{"compound": "alpha-Al₂O₃", "space_group": "R-3c", "system": "Nb incorporated on the Al sublattice, charge +2, atom: Al with 6 O at 1.81 to 2.06 Å, 2.8 Å from the defect", "method": "HSE06 ΔSCF on r2SCAN geometries", "remark": "such values missed their lab check, which had only other elements", "core-level Al 2p binding-energy shift (relative to the perfect crystal) [eV]": 1.04}